Computed values

* LuCuI4 (space group Pc, #7): HSE06 theoretical electronic band gap 3.86 eV
* MgZn2Be2Te5 (space group I-4m2, #119): G0W0 from r2SCAN (with r2SCAN's spin-orbit coupling added) theoretical spin-orbit-corrected G0W0 minimum direct gap 2.62 eV, lowest direct bandgap relative to the fundamental bandgap (one-shot GW with spin-orbit interaction) 0.04 eV
* Ba2SnB6S12 (space group R-3, #148): r2SCAN atomic volume 22.7 Å3/atom
* MgGeP2 (space group Pna2_1, #33): r2SCAN bulk elastic modulus 71 GPa
* Ni5Be6(110) surface (space group Immm, #71), no spin: r2SCAN specific surface energy 2.53 J/m²
* ScSb3O6(PO4)2 (space group R-3m): r2SCAN+rVV10 density ρ 4.46 g/cm^3, energy relative to competing phases 12 meV/atom, cohesive energy 5.15 eV atom⁻¹
* La3In2Al3O12 (space group Ia-3d, #230): HSE06 theoretical minimum vertical gap between the valence and conduction bands 5.25 eV, theoretical electronic band gap E_g with SOC included 5.24 eV
* WNi5Cu3 (space group Pmmn, #59): a learned potential, on a structure that the potential relaxed and DFT didn't equilibrium volume V_0 from ML force field relaxation only (no DFT relaxation) 11.39 Å3/atom, MLFF formation energy E_form of the MLFF-optimised structure without DFT re-optimisation -0.008 eV atom⁻¹, MLIP energy above competing phases (MLIP-relaxed structure, no DFT relaxation) 32 meV/atom
* RbNaCaLu4O8 (space group P2_1/m, #11): HSE06 theoretical electronic band gap 5.38 eV
* Ca3MgSnTe5 (space group R-3m): r2SCAN+rVV10 theoretical electronic band gap 0.64 eV
* Nb9VO25 (space group I-4, #82): HSE06 theoretical electronic band gap 3.51 eV
* TiNi5Pt5ZnAl8 (space group I-4, #82): r2SCAN density ρ 9.98 g/cm^3, energy relative to competing phases 51 meV/atom, cohesive energy 5.13 eV atom⁻¹, DOS at the Fermi level 0.43 per eV per atom
* ZnMoN2 (space group P63/mmc): r2SCAN formation energy -0.41 eV atom⁻¹
* CaTe (space group P63/mmc), (11-24) surface: r2SCAN VBM depth below vacuum 4.72 eV
* CsZr12Si12Te7Se5I (space group Amm2): r2SCAN+rVV10 formation energy -1.08 eV atom⁻¹
* Cu3SbS4 (space group Pmn2_1, #31): r2SCAN bulk elastic modulus 76 GPa
* GeTeO5 (space group P2_1/c, #14): r2SCAN net magnetization 0.00 μB/atom
* Bi3GeVMoO12 (space group P21/m): HSE06 theoretical electronic band gap 3.81 eV
* Hf2SnN MAX phase (space group P6_3/mmc, #194): PBEsol shear modulus of elasticity 86 GPa, Young's modulus of elasticity 219 GPa
* Nb2Ni3Pd3(001) surface (space group P2_1/m, #11), slab: large: learned potential, on a structure that it relaxed and DFT didn't ΔE_C* (MLFF energy and relaxation, not DFT-relaxed) 3.22 eV, ΔE_O* (MLFF energy and relaxation, not DFT-relaxed) -0.66 eV, E_ads(C) − E_ads(O) from an MLIP (MLIP-relaxed structure, no DFT relaxation) 3.88 eV
* ordered Ge0.5Si0.5Te (space group P6_3mc, #186): r2SCAN density ρ 5.20 g/cm^3, energy relative to competing phases 114 meV/atom, cohesive energy 3.25 eV atom⁻¹, DOS at the Fermi level 0.04 per eV per atom
* CdIn30TcSe40S8 (space group P1, #1): r2SCAN+rVV10 (remark: the magnetic order is undecided) largest atomic magnetic moment 2.00 μ_B
* CoSc2O4 (space group Fd-3m, #227): r2SCAN+U+rVV10 formation energy -3.12 eV atom⁻¹
* Tl3NbS4 (space group Fdd2, #43): r2SCAN+rVV10 net magnetization 0.00 μB/atom